First-principles data

formula & symmetry & case & theory & remark & result \\
\hline
A15 Ti3Ir & - & niobium replacing titanium (Nb_{Ti}), 1 out of 24 & DFT-HSE06 & doubtful: the cells may differ in a second way, such as a distortion that only some of them made, so their differences needn't come from the stated change & DOS within ~0.4 eV of EF 0.770 states/eV per atom \\
orthorhombic EuCr2As2 (europium chromium arsenide) & Immm & nickel replacing chromium (Ni_{Cr}), 1 out of 16 & DFT-r2SCAN & - & substitutional energy 0.09 eV \\
orthorhombic Mg2ZnS2Se & Cmc2_1 & (110) surface, thickness t = 18.0 Å & DFT (LDA) & - & electron affinity χ 3.73 eV \\
tetragonal Ca3Pd2Ag intermetallic & P4/mmm & (110) surface, thickness t = 10.0 Å & optB86b-vdW & - & DOS within ~0.2 eV of EF 0.317 states/eV per atom \\